## AlF₃ in the amorphous phase, reaction Al* + F* + HCl(g) → AlCl* + HF(g) at a top Al atom (originally bonded to 5 F), in-plane supercell area: 1.39 nm2
rev-vdW-DF2//r²SCAN+rVV10 results
remark: not checked against measurements; one site of one small amorphous model
reaction energy for uptake of the ligand: 0.32 eV